Computed values

At the r2SCAN molecular dynamics level, the recoil ejection of ZrF2 from the surface of fluorinated monoclinic ZrO2(001) with a bridging-F coverage of 7.5 nm⁻² (E_kick = 13.88 eV away from the surface along its normal, on ZrF2 as a whole incl. bridging ligands, single run, 4 Zr-O and 2 F-Zr anchoring bonds, Zr 1.14 Å below the topmost atom, 1.07 nm² cell, 0 K, fragment tracked as kicked atoms with attached ligands, dissociated ones removed) shows a normal kinetic energy of the departing fragment at 13.13 fs of 11.38 eV, a normal kinetic energy of the departing fragment at 24.28 fs of 8.86 eV, a normal kinetic energy of the departing fragment at 39.28 fs of 6.59 eV, a normal kinetic energy of the departing fragment at 56.26 fs of 4.93 eV, a normal kinetic energy of the departing fragment at 76.46 fs of 3.28 eV and a normal kinetic energy of the departing fragment at 102.79 fs of 2.12 eV.